Calculations on Ca2 La2 Mg1 O12 Ti3 [P21/c] with r2SCAN yield a CBM effective mass of 1.00 m_0.
With r2SCAN, we obtain for TaCo2Ru [P4/mmm] an optical absorption per unit volume of a small spherical particle in water between 400 and 700 nm of 8.8 μm²/μm³ and an optical absorption per unit volume of a small spherical particle in water between 700 and 1350 nm of 4.0 μm²/μm³.
Calculations on La1 Pt1 Zn1 [Pnma] with r2SCAN yield an unscreened Drude plasma frequency ħω_p of 3.65 eV, a lowest principal unscreened plasma frequency of 2.50 eV, a lowest plasmon energy of 12.86 eV, a plasmonic figure of merit −ε′/ε″ at 633 nm of 0.19, an αs (opaque sample) of 41 % and a visible light transmittance of a 10 nm film of 33 %.
Calculations on Er2 Ho1 O6 Rb3 [C2/m] with HSE06 (remark: 4f levels left out) yield a calculated VBM–CBM gap of 5.12 eV.
Calculations on Pd1 Sr8 Zn2 [C2/m] with r2SCAN+rVV10 yield a calculated VBM–CBM gap of 0.00 eV.
With r2SCAN, we obtain for In1 Mn2 Rh3 [Cmmm] (remark: metallic, and in good metals electrons carry most of the heat) a bulk-to-shear modulus ratio of 2.07, a longitudinal elastic wave velocity (vl) of 5.35 km s⁻¹, a transverse speed of sound of 2.90 km s⁻¹, an average sound speed v_avg of 3.24 km s⁻¹, a Debye temp. of 392 K and a κ_min of 1.0 W/(m·K).
Calculations on Na2PSeS2 [C2/m] with r2SCAN yield an electron effective mass along [010] of 0.51 m_0, an effective electron mass at 6° to the [101] direction of 0.55 m_0 and an effective electron mass m*e (∥ [10−1]) of 1.3 m_0.
With r2SCAN, we obtain for As2 P2 Ti3 Zr1 [P3m1] an optical reflectivity R at 450 nm of 45 %, an optical reflectivity R at 550 nm of 48 %, an optical reflectivity R at 633 nm of 52 % and an optical reflectivity R at 650 nm of 52 %.
With r2SCAN, we obtain for Co4 Nb1 Sc3 [I4/mmm] a magnitude of the Co quadrupole coupling constant of 2.88 MHz and a highest-frequency Co NQR line of 0.571 MHz.
With r2SCAN, we obtain for Al2 Ga1 Sr1 Zn1 [I4mm] an EFG tensor eigenvalue Vzz for Al of -1.77 ×10²¹ V/m², an Al-site field-gradient asymmetry parameter of 0.13, a magnitude of the Al quadrupole coupling constant of 6.29 MHz and a highest-frequency Al NQR line of 1.88 MHz.
Calculations on Ag2 Au1 Ge1 [F-43m] with r2SCAN yield an Im ε_inter at ħω = 3 eV of 14 and an Im ε_inter at ħω = 5 eV of 4.9.
With r2SCAN+rVV10, we obtain for P1 Sc2 Te2 [R-3m] an intraband plasma frequency of 3.18 eV, a √⟨v_F²⟩ of 4.58 ×10⁵ m/s, a ρ0 × λ of 23.6 ×10⁻¹⁶ Ω m², a smallest intraband plasma frequency of 1.65 eV, a maximum Drude plasma frequency of 3.71 eV and a resistivity–mean free path product along the best axis of 17.4 ×10⁻¹⁶ Ω m².
With r2SCAN, we obtain for CdTi(PO4)2 [C2/m] an E_form of -2.51 eV per atom.
Calculations on Au1 In2 Li1 Se4 [I-42m] with r2SCAN+rVV10 shifted to the HSE06 gap yield a calculated absorption edge offset above Eg of 0.05 eV, an E_onset (direct absorption, α = 10/μm) of 2.38 eV, an optical absorption coefficient for vertical transitions at a wavelength of 589 nm of 7.2 per μm and a photovoltaic efficiency limit of a 0.5 μm film from direct optical transitions of 31.3 %.
With r2SCAN, we obtain for O6 Te1 Th1 Tl2 [Fm-3m] an E_form of -1.93 eV per atom.
Calculations on La3 N1 Pd1 [Pnma] with r2SCAN yield an unscreened Drude plasma frequency ħω_p of 2.39 eV, a lowest principal unscreened plasma frequency of 2.13 eV, a lowest plasmon energy of 11.34 eV, a plasmonic figure of merit −ε′/ε″ at 633 nm of 0.23, an αs (opaque sample) of 47 % and a visible light transmittance of a 10 nm film of 41 %.
With r2SCAN, we obtain for Ca1 Co2 Ge1 P1 [I4mm] an EFG tensor eigenvalue Vzz for Ca of -1.25 ×10²¹ V/m², a Ca-site field-gradient asymmetry parameter of 0.22, a magnitude of the Ca quadrupole coupling constant of 1.23 MHz, a highest-frequency Ca NQR line of 0.262 MHz, an EFG tensor eigenvalue Vzz for Co of -2.37 ×10²¹ V/m² and a Co-site field-gradient asymmetry parameter of 0.46.
With r2SCAN+U, we obtain for FePO4 [P63mc] a hole eff. mass (ab plane) of 5.0 m_0 and a hole effective mass along the c axis of 6.8 m_0.
With r2SCAN+U, we obtain for Ba2 O6 Pu1 Sc1 [Fm-3m] a net spin moment of 0.00 μB per atom.
Calculations on K6NbAs3O [P213] with r2SCAN+rVV10 shifted to the HSE06 gap yield a static index of refraction (electronic only) of 2.38, an optical permittivity ε_opt of 5.66, a refractive index n (λ = 589 nm) of 3.34, an E_onset (direct absorption, α = 1/μm) of 1.98 eV, a calculated absorption edge offset above Eg of 0.23 eV and an E_onset (direct absorption, α = 10/μm) of 2.08 eV.
With r2SCAN, we obtain for Cu4SiP10 [R3m] an average Bader volume of Cu of 13.8 Å3, an average Bader volume of Si of 15.4 Å3 and an average Bader volume of P of 17.9 Å3.
With r2SCAN, we obtain for Ir1 La6 Pt3 [P21/c] a density of electronic states at εF of 0.82 per eV per atom.
With HSE06, we obtain for Br4 Cs1 Rb2 Tl1 [P2/m] a calculated VBM–CBM gap of 4.69 eV.
Calculations on Cu1 Mg3 Rh2 [P4/mmm] with r2SCAN yield a ρλ along the worst axis of 12.9 ×10⁻¹⁶ Ω m².